Computed values

Task: estimate the r2SCAN+rVV10 result for the reaction H* + H* → H2(g) (recombinative desorption) at neighbouring atoms of two dimers in one row (Ge-H and Ge-H) on H-covered Si(001)-2×1, with its top three layers of Ge (2.36 nm² cell) (remark: not checked against measurements).
Answer: reaction energy with products at infinite separation 1.68 eV, reaction energy, final state = products on the surface before desorption 1.69 eV and energy of desorption of the gaseous product -0.01 eV

Task: estimate the rev-vdW-DF2 result for the reaction MoCp(CO)2(NO)* → Mo(cyclo[CCHCHCHCH])(CO)2(NO)* + H* on Mo(110) (remark: this method puts whole depositions too far uphill; a ligand is bound by another atom than usual).
Answer: ΔE of reaction with adsorbates at infinite separation -0.24 eV

Task: estimate the rev-vdW-DF2//r2SCAN+rVV10 result for the reaction InCp → C5H4In* + H* (by C-H scission, with the H going to the surface's N; InCp = (cyclopentadienyl)indium) on bare TiN(100) (1.16 nm² cell) (remark: not checked against measurements; its electronic state is in doubt).
Answer: E(adsorbed products) − E(separated reactants) 0.44 eV

Q: What does optB88-vdW//rev-vdW-DF2 give for the loss of one H atom from adsorbed CHNH$_2$ to the Ru(10-15) surface, leaving CNH$_2$* and H* (remark: not checked against measurements)?
A: The ΔE of reaction with adsorbates at infinite separation is -0.51 eV.

Q: What does RPBE//r2SCAN+rVV10 give for the reaction MoF6 → MoF4* + F* + F* on bare W(110) (1.13 nm² cell) (remark: not checked against measurements)?
A: The ΔE$_{rxn}$ (separated reactants → adsorbed products, surface annealed) is -3.33 eV.

Task: estimate the RPBE//r2SCAN+rVV10 result for the reaction O-AlMe2* + O → O-AlMe(CH2)* + OH (hydrogen abstraction by a radical; following O-H* + AlMe3 → O-AlMe2* + CH4; the grafted Al is bonded to one O and one OH of the surface) on α-cristobalite SiO$_2$(101) with 4.9 single Si-OH groups per nm² (surface cell area 1.63 nm²) (remark: not checked against measurements; its electronic state is in doubt).
Answer: E(adsorbed products) − E(separated reactants), before desorption -0.55 eV and energy of desorption of the gaseous product 0.26 eV

Task: estimate the r2SCAN+rVV10//rev-vdW-DF2 result for the reaction Ti(N(CH3)2)2Cl2* + H* → Ti(N(CH3)2)2Cl* + HCl* on Al-terminated γ-TiAl(110) (remark: this method puts whole depositions too far uphill; the slab's lower magnetic state isn't used).
Answer: ΔE of reaction with adsorbates at infinite separation 2.04 eV

Task: estimate the rev-vdW-DF2//r2SCAN+rVV10 result for the etch step *Ir + *Br → IrBr(g) (the Ir is an adatom, and takes Br from the terrace) on Ir(111) with its terrace covered by 1.0 Br per nm² (surface unit cell of 1.02 nm²) (remark: not checked against measurements; its electronic state is in doubt).
Answer: ΔE$_r$ for forming the adsorbed products, before they desorb -0.37 eV and reaction energy to the adsorbed product in its lowest form found -0.82 eV

Task: estimate the rev-vdW-DF2//r2SCAN+rVV10 result for the reaction HfCp(NMe2)3 → C11H22HfN3* + H* (by C-H scission; HfCp(NMe2)3 = (cyclopentadienyl)tris(dimethylamido)hafnium) at a full inhibitor layer of methanesulfonic acid (bound by MeSO3H → CH3SO3* + ½ H2; 5.4 per nm²), less one molecule per cell, on bare Cu(111) slab (1.48 nm² surface unit cell) (remark: not checked against measurements; the inhibitors move aside, over an unknown barrier; the reference layer relaxed to a lower form).
Answer: E(adsorbed products) − E(separated reactants) -0.85 eV

Q: What does RPBE//rev-vdW-DF2 give for the reaction Ta(CH3CH(CH2)CH3)(CH3)3Cl* → Ta(CH3C(CH2)CH3)(CH3)3Cl* + H* on Al-terminated Al3Ta(110) (remark: this method puts whole depositions too far uphill)?
A: The ΔE of reaction with adsorbates at infinite separation is 0.83 eV.

Task: estimate the rev-vdW-DF2 result for cyclo[C(CH₂CH₃)(O)CCCHCH]* → CH₃CH₂C(C)(O)CHCHC* on Rh(211) (remark: not checked against measurements).
Answer: ΔE of reaction with adsorbates at infinite separation -0.58 eV

Task: estimate the HSE06-D3(BJ)//r2SCAN+rVV10 result for the reaction Si-H* + SiH3(NSi2H6) → Si-NSi2H6* + SiH4 on H-passivated Si(100)-2×1 with each dimer atom bonded to one H (1.18 nm² surface unit cell) (remark: not checked against measurements).
Answer: E(adsorbed products) − E(separated reactants) -0.57 eV, overall energy change of reaction from isolated reactants to isolated products -0.34 eV and energy required to desorb the gaseous product 0.23 eV

Q: What does r2SCAN+rVV10//rev-vdW-DF2 give for the reaction Al(CH3)3Br* → Al(CH3)2Br* + CH3* on Al-terminated Al3Ti(110) (remark: this method puts whole depositions too far uphill; an adsorbate has partly split)?
A: The ΔE of reaction with adsorbates at infinite separation is -0.34 eV.